- the gas-phase silylation Mo(CH2CHCH2)Cp(CO)2 + SiH4 → Mo(SiH3)Cp(CO)2 + CH3CHCH2: ωB97M-V//ωB97X-D3(BJ) (remark: not checked against measurements; part of the path wasn't followed, so the barrier may be higher) ΔH‡ (298 K, singlet path, vs. separated reactants) 117.1 kJ mol⁻¹
- cubic yttrium oxide (space group Ia-3, #206), N_O: hybrid DFT (HSE06) (remark: the host's gap may be too narrow; not checked against measurements) trap level E_t − E_v (+2/+3) 1.18 eV, trap depth E_c − E_t (+2/+3) 4.48 eV, trap level E_t − E_v (0/+2) 1.77 eV, trap depth E_c − E_t (0/+2) 3.88 eV, trap level E_t − E_v (-1/0) 2.43 eV, trap depth E_c − E_t (-1/0) 3.22 eV
- Ag at the Σ5 (310)[001] symmetric tilt grain boundary in fcc Cu, on Cu sites, solute coverage 4.95 atoms/nm²: LAK + Landauer transport (remark: the same calculation in r2SCAN missed its lab check on pure metals' clean boundaries) added area-specific resistance vs. the undoped boundary 0.041 fΩ m², specific resistance 0.198 fΩ m², electron reflection coefficient R (mean) 18.4 %, areal Landauer conductance 0.9313 ×10¹⁵ S/m²
- amorphous SiOCN with 11% H (modelled as Si40O40N18C10H14), one CH4 molecule, at one cell's lowest site, centred 2.79 Å from the nearest atom of the undisturbed glass, closest contact H to H 2.25 Å: rev-vdW-DF2 on r2SCAN+rVV10 geometries (remark: not checked against measurements; the glass is a bond-switching model) binding energy of the dissolved species in the host (free gas as zero, negative if bound) -0.37 eV
- H3O⁺-mediated Si–O bond hydrolysis in Si(OSiH3)2F–OSiH3 (SiO2 cluster model) in aqueous solution, 3 additional explicit H₂O, etchant at 1 mol L⁻¹, associative reaction path: r2SCAN-D4/SMD//B3LYP-D4 (remark: this method missed its lab check; probably too high, as the hydronium must stay beside the bond) ΔG‡ at 25 °C (maximum rise in G from the reactants or any prior minimum) 101.5 kJ mol⁻¹, log10 of the reaction rate per bond in 1/s from the Eyring equation at 25 °C with 1 M etchant -5.0
- amorphous InGaZnO4 of low density (4.75 g/cm³), Ga atom (bonded to 4 O; 2.20 Å from the defect) at an O vacancy holding one H (charge +1; as H on metal; the missing O was bonded to 1 In, 1 Ga and 1 Zn; nearest metals Zn at 1.8 Å, Ga at 2.2 Å, In at 2.2 Å, Ga at 3.2 Å and Zn at 3.7 Å): HSE06 on r2SCAN geometries (remark: such values missed their lab check; a learned potential made the glass) ⁷¹Ga quadrupolar coupling constant C_Q 23.1 MHz
- a-SiO2 with 4.1 surface OH sites per nm², band of the antisymmetric Si-O stretch of O bonded to two Si (the lower in wavenumber of 2 such; one mode per cell) at the reacting site after the step O-H* + O-SiCl3* → (O)2SiCl2* + HCl (earlier: SiCl4 binds at O-H and loses Cl as HCl), supercell cross-section 1.5 nm²: r2SCAN+rVV10 (remark: one small patch, and a learned potential made the glass; the product may have lower forms) average length of the bonds undergoing the stretching vibration 1.643 angstrom, axial component of the bond's Cartesian interatomic force constant 22.8 eV/Å², fraction of the band's vibrational character from the assigned motion 80 %
- gas-phase reaction SnHBr3 → SnHBr2 + Br: a collision-limit estimate on ωB97M-V//PBE0-D3(BJ) (remark: not checked against measurements) common logarithm of an upper bound on the high-pressure-limit rate constant in s⁻¹ at 200 °C -15.6, common logarithm of an upper bound on the high-pressure-limit rate constant in s⁻¹ at 300 °C -9.8, common logarithm of an upper bound on the high-pressure-limit rate constant in s⁻¹ at 400 °C -5.7
- tetragonal (P42/nmc) HfO2 with Al on 6.25% of the cation sites and compensating vacancies on 1.56% of the O sites, with the dopants filling adjacent cation planes in turn, normal to the polar phase's b axis, stress-free, Hf30Al2O63 cell: DFT (r2SCAN) (remark: not checked against measurements; the tetragonal cell is distorted, and is tetragonal only on average; the cell is held, and may deform if free) average ion-clamped dielectric constant ε_∞ 4.61
- gaseous BH(NH2), name: amidohydridoboron: binary-encounter-Bethe (BEB) theory on Hartree-Fock orbitals with an ωB97M-V threshold (remark: not checked against measurements) total ionization cross section at an incident electron energy of 8 eV 0.0101 Å², total ionization cross section at an incident electron energy of 10 eV 0.296 Å², total ionization cross section at an incident electron energy of 12 eV 0.557 Å², total ionization cross section at an incident electron energy of 15 eV 1.09 Å², total ionization cross section at an incident electron energy of 20 eV 2.08 Å², total ionization cross section at an incident electron energy of 30 eV 3.61 Å²
- wurtzite GaN (space group P63mc), Ge on Ga's site next to a vacancy of Ga, charge +1, spin 3/2, about C1 symmetry, nucleus: Ga with 4 N at 1.92 to 1.97 Å, 5.18 Å from the atom with the most spin: DD-PBE0 on HSE06 geometries (remark: the ground state is unsure) ⁶⁹Ga quadrupole coupling constant -9.72 MHz, N↑ − N↓ in the atom's Voronoi cell -0.004 electrons
- HCl adsorbed on hydroxylated MgO(111), with 13.1 bridging OH per nm², coverage 1.09 per nm², reacted: split into Cl (unbound) and H (on O), 1 Cl-H bond opened: ωB97M-V//r2SCAN+rVV10 (remark: not checked against measurements; other products may be lower) reactive adsorption energy E_ads vs. gas-phase adsorbate (more negative = stronger binding) -1.00 eV
- the reaction SiBr2N(CH3)2* → N(CH3)2* + SiBr2* on Si-terminated C49-TiSi2(021) (axes a < c < b): RPBE//rev-vdW-DF2 (remark: not checked against measurements) reaction energy with each species adsorbed separately -0.34 eV
- organosilicate glass (SiCOH) with one methyl group to each Si (modelled as Si22C22O33H66), reaction Si-O + NH3 → Si-NH2 + H-O of one molecule with one Si-O bond, at one 1.63 Å bond picked as typical, with the attacked Si bonded to 3 O and 1 C, and the leaving O to 2 Si at an angle of 148° to the bond: PBE0-D3(BJ) on r2SCAN+rVV10 geometries (remark: barely checked against measurements; the glass is a bond-switching model; probably about 0.2 eV too low, to judge by coupled cluster on molecules) reaction barrier measured from the free molecule and the empty glass 1.62 eV, E_a (from the molecule's lowest state next to the bond) 1.64 eV
- In-Ga-O in the amorphous phase (In:Ga at. ratio 1:1), O atom (bonded to 1 In and 2 Ga at 1.86 to 2.14 Å), non-defective cell, melt-quench realization 1: r2SCAN with semicore states (remark: such values missed their lab check; a learned potential made the glass) ¹⁷O quadrupolar coupling constant C_Q 4.46 MHz
- polar orthorhombic (Pca21) ZrO2 with Zn on 3.12% of the cation sites and compensating vacancies on 1.56% of the O sites, (111) film at +2% biaxial strain, one quasi-random Zr31ZnO63 cell: DFT-LDA (remark: not checked against measurements) orientationally averaged static dielectric constant, clamped cell 28.1, κ along the surface normal of the film (static, fixed strain) 28.6, average ion-clamped dielectric constant ε_∞ 5.44, clamped static relative permittivity along a (long axis) 22.5, static relative permittivity ε_r along the b axis at constant strain 30.0, static k value along the polar c axis at fixed strain 32.0